DFT results

Sr2YSbO6 in C2/m, No. 12
functional: MS2
remark: doubtful
hole effective mass (harmonic mean over directions): 2.250 m0

SrAlGaS4 in I222, No. 23
functional: DFT (PBEsol)
hole effective mass (harmonic mean over directions): 0.851 m0
Hill-averaged shear modulus G_H: 24.55 GPa
isotropic Young's modulus in the Voigt–Reuss–Hill (VRH) scheme: 60.94 GPa
maximum phonon frequency at Γ (simulation cell): 465.7 1/cm
ΔH_mix relative to SrAl2S4 (I422) and SrGa2S4 (I422): 0.712 meV atom⁻¹
ν (Hill average): 0.241

RbCu3TeSe in P3m1, No. 156
functional: DFT (r2SCAN)
hole effective mass (harmonic mean over directions): 0.529 m0

CsKGe2F6 in Pm, No. 6
functional: MGGAC
remark: doubtful
hole effective mass (harmonic mean over directions): 1.558 m0

MgBeC4 in Cmmm, No. 65
functional: DFT (r2SCAN)
remark: doubtful
hole effective mass (harmonic mean over directions): 1.527 m0

Cd2Zn4Se4STe in P1, No. 1
functional: DFT (PBEsol)
hole effective mass (harmonic mean over directions): 0.238 m0
Hill-averaged shear modulus G_H: 22.49 GPa
isotropic Young's modulus in the Voigt–Reuss–Hill (VRH) scheme: 59.86 GPa
ν (Hill average): 0.331
isotropic aggregate V_P: 4.045 km s⁻¹

Sr2HfSe4 in I4/mmm, No. 139
functional: DFT (r2SCAN)
hole effective mass (harmonic mean over directions): 0.662 m0

Bi4Sb2Se3 in P-3m1
functional: rVV10
hole effective mass (harmonic mean over directions): 0.153 m0
Hill-averaged shear modulus G_H: 25.35 GPa
isotropic Young's modulus in the Voigt–Reuss–Hill (VRH) scheme: 63.47 GPa
elastic stiffness constant C11: 85.60 GPa
elastic stiffness constant C12: 23.90 GPa

Sc2AlN3 in P2/m
functional: DFT (PBEsol)
remark: doubtful: the gap is so narrow that the bands may be inverted
hole effective mass (harmonic mean over directions): 0.270 m0

Ca2AuO2Br in R-3m, No. 166
functional: BEEF-vdW
remark: doubtful
hole effective mass (harmonic mean over directions): 7.842 m0

KLaSn2O6 in Imm2
functional: DFT (PBEsol)
hole effective mass (harmonic mean over directions): 1.651 m0

SrCaNI in P-3m1
functional: r2SCAN+SOC
remark: doubtful
hole effective mass (harmonic mean over directions): 4.609 m0

K2SrSiO4 in I-42m
functional: DFT (PBEsol)
remark: doubtful
hole effective mass (harmonic mean over directions): 2.585 m0

Ac4SeS3Cl4 in P-43m, No. 215
functional: DFT (PBEsol)
remark: doubtful
hole effective mass (harmonic mean over directions): 1.350 m0

BaLuCuSe3 in Cmcm, No. 63
functional: DFT (r2SCAN)
hole effective mass (harmonic mean over directions): 0.507 m0

RbSnH2 in C2
functional: r2SCAN+SOC
remark: doubtful
hole effective mass (harmonic mean over directions): 1.348 m0

RbGaC2O6 in R-3, No. 148
functional: hybrid DFT (HSE06)
remark: doubtful
hole effective mass (harmonic mean over directions): 4.522 m0

MgYGaO4 in Imma
functional: DFT (PBEsol)
remark: doubtful
hole effective mass (harmonic mean over directions): 1.474 m0

Sr2CdO3 in Immm
functional: DFT (r2SCAN)
remark: doubtful
hole effective mass (harmonic mean over directions): 1.175 m0

In4Al3PAs6 in R3m
functional: TM
hole effective mass (harmonic mean over directions): 0.175 m0

InAl3SbAs3 in Pm, No. 6
functional: DFT (PBEsol)
hole effective mass (harmonic mean over directions): 0.198 m0

Mg2CdZnO4 in P-4m2, No. 115
functional: DFT (PBEsol)
remark: doubtful
hole effective mass (harmonic mean over directions): 0.707 m0

SiBiS3 in P-31m, No. 162
functional: rVV10
hole effective mass (harmonic mean over directions): 0.588 m0
Hill-averaged shear modulus G_H: 12.65 GPa
isotropic Young's modulus in the Voigt–Reuss–Hill (VRH) scheme: 33.27 GPa
elastic stiffness constant C11: 80.26 GPa
elastic stiffness constant C12: 35.92 GPa

Na3ReO4 in I-42m, No. 121
functional: r2SCAN+D3(BJ)
hole effective mass (harmonic mean over directions): 5.202 m0

Y2O2Te in P-3m1
functional: r2SCAN-L
hole effective mass (harmonic mean over directions): 0.420 m0

BeGa2Te3Se in P1
functional: DFT (PBEsol)
hole effective mass (harmonic mean over directions): 0.232 m0
Hill-averaged shear modulus G_H: 25.83 GPa
isotropic Young's modulus in the Voigt–Reuss–Hill (VRH) scheme: 63.87 GPa
maximum phonon frequency at Γ (simulation cell): 476.0 1/cm
ν (Hill average): 0.236
isotropic aggregate V_P: 3.689 km s⁻¹

SrAl2Se4 in P4/nbm
functional: mTASK
hole effective mass (harmonic mean over directions): 0.791 m0

zinc silicon nitride in R3m, No. 160
functional: PBEsol+D3(BJ)
hole effective mass (harmonic mean over directions): 0.600 m0

PbCd4TeSe4 in Cm, No. 8
functional: DFT (PBEsol)
remark: doubtful: two programs disagree under PBEsol
hole effective mass (harmonic mean over directions): 1.632 m0

Al2SeS in P2/m, No. 10
functional: DFT-LDA
hole effective mass (harmonic mean over directions): 0.437 m0
maximum phonon frequency at Γ (simulation cell): 482.5 1/cm

MgGe3O4 in I4mm, No. 107
functional: rVV10
remark: doubtful
hole effective mass (harmonic mean over directions): 2.085 m0

BaAg2SnS3Se in P1, No. 1
functional: PBEsol+D3(BJ)
hole effective mass (harmonic mean over directions): 0.434 m0